First-principles data

a (111)-oriented Cu3Au-type MnNi₃ surface (outermost layer MnNi₃, subsurface MnNi₃) was studied in r²SCAN, where its E_vac − E_F equals 4.67 eV. a (211)-oriented Ba₄Bi₃ surface in I4̄3d (outermost layer half a layer of Ba, subsurface Ba and Bi) was studied in r2SCAN+rVV10, where its E_vac − E_F equals 2.87 eV. a (210)-oriented CN₃Zr₄ surface in Pm3̄m (outermost layer Zr₂N₂, subsurface Zr₂CN) was studied in r²SCAN, where its E_vac − E_F equals 2.31 eV. a (001)-oriented N₅TaY₄ surface in I4 (outermost layer N, subsurface Y₄N₄) was studied in r²SCAN, where its E_vac − E_F equals 1.72 eV.